Computed values

Task: estimate the PBEsol result for the point defect Fe_{Cr} in Sr3CrN3 (P63/m) (sublattice concentration 1/4).
Answer: substitutional energy 1.2 eV

Q: What does PET-OMAD-S (machine-learned potential) give for TaNb2N3 (R32)?
A: The alloy formation enthalpy from the P-6m2 parent compounds TaN and NbN is -3.532 meV per atom.

Task: estimate the SevenNet-0 (machine-learned potential) result for WMoN2 (P3m1).
Answer: lowest optical-branch frequency at the BZ center (negative for an imaginary mode) 35.22 cm-1

Q: What does PBEsol give for the point defect Nb_{Ta} (3-fold site) in epsilon-TaN (P-62m) (sublattice concentration 1/18)?
A: The substitutional energy is 0.0 eV.

Q: What does HSE06 give for AlBNP (P-6m2)?
A: The calculated bandgap energy is 0.4 eV.

Q: What does PET-OMat-S (machine-learned potential) give for the InGaPAs(11-20) surface (R3m) (4.0-Å-thick slab)?
A: The surface energy σ is 0.4 J m⁻².

Q: What does PBE give for Mg2AsCl (R-3m)?
A: The unit-cell edge length a is 4.009 Å, the lattice constant c is 18.97 Å, the volumetric mass density is 2.999 g/cm^3, the ⟨dNN⟩ is 2.724 Å and the average distance from Cl to its 6 nearest neighbors is 3.002 Å.

Q: What does r2SCAN give for the point defect P_{i}⁰ in Al3GaP4 (P-43m) (32 atoms/cell)?
A: The M_tot per cell is 0.996 Bohr magnetons and the largest single-site spin moment (m_max) is 0.135 Bohr magnetons.

Q: What does PBEsol give for the (100) surface of Sr2HfTiO6 (I4/m) (11.3 Å film)?
A: The valence band maximum below the vacuum level is 6.1 eV.

Q: What does LDA+U give for the TiGeO4(001) surface (I41/a) (7.7-Å-thick slab)?
A: The calculated smallest valence-to-conduction band gap at the same k-point is 3.151 eV.

Task: estimate the PBEsol result for ZrSiO4 (I41/amd).
Answer: calculated smallest valence-to-conduction band gap at the same k-point 4.952 eV

In the lab, bulk SiC (2H, P63mc) shows a band gap of 3.3 eV (indirect).
Task: estimate the HSE06@PBE result for the wurtzite SiC(10-10) surface (H-capped slab of thickness 10.6 Å).
Answer: calculated bandgap energy 3.7 eV

Task: estimate the LDA result for the Rh(001) surface (Fm-3m) (23.0-Å-thick slab).
Answer: density of states N(E) averaged over approximately EF ± 0.2 eV 1.449 states/eV per atom

Task: estimate the PBEsol result for Ag substituting for In (site 2 of 2) in Au2CdInSn (P-6m2) (25% Ag).
Answer: unit-cell edge length a 4.425 Å, lattice constant c 13.12 Å, average bond length at the dopant site (6 nearest neighbors) 2.874 Å and lattice volume change on a per-atom basis -0.393 %

Q: What does PBE+D3(BJ) give for a sheet of ZnSiCS (R3m) (2 layers)?
A: The ⟨dNN⟩ is 1.955 Å, the geometric thickness (center to center of the outermost atoms) is 9.088 Å and the mean interlayer distance is 5.910 Å.

Q: What does PET-OMAD-S (machine-learned potential) give for Si4Ge3C (P-43m)?
A: The bulk elastic modulus is 99 GPa.

In the lab, SiO2 (amorphous) shows an ionisation energy of 9.4 eV.
Q: What does PBEsol give for the (0001) face of quartz (SiO2) (P3221) (5.5-Å-thick slab)?
A: The valence band maximum below the vacuum level is 8.3 eV.

Task: estimate the LAK result for the (001) face of strontianite (SrCO3) (12.6-Å-thick slab) (remark: doubtful: it includes the strain energy of another functional's geometry).
Answer: surface energy σ 0.8 J m⁻²

Task: estimate the PBEsol result for CsRbCu2O4 (Amm2).
Answer: modulus of rigidity (Hill average) 13.13 GPa, VRH-averaged elastic modulus E 34.96 GPa, Poisson's ratio νH in the Hill approximation 0.332, polycrystalline longitudinal sound velocity 3.546 km/s, polycrystalline transverse sound velocity 1.780 km/s and ΘD (elastic) 217.1 K

Task: estimate the r2SCAN result for the AgCu2Sn(100) surface (Pmn21) (8.9-Å-thick slab).
Answer: density of states N(E) averaged over approximately EF ± 0.2 eV 0.283 states/eV per atom

Task: estimate the PBE result for a slab cut parallel to the (100) plane of Al2Cu (thickness ≈ 13 Å, Ni substituted for the outermost Cu).
Answer: E_vac − EF 4.3 eV

Q: What does PBEsol give for the MgSnO2(010) surface (P21/m) (3.6-Å-thick slab)?
A: The electron affinity χ is 3.0 eV.

Q: What does PBE give for a 2D slab of Bi2Sb4TeSe8?
A: The valence band maximum below the vacuum level is 5.5 eV.

Q: What does PBE give for the Al3Sb2P(100) surface (I-4m2) (10.6-Å-thick slab)?
A: The ⟨dNN⟩ is 2.526 Å, the film thickness (nucleus to nucleus) is 9.206 Å and the minimum distance between any two atoms is 2.357 Å.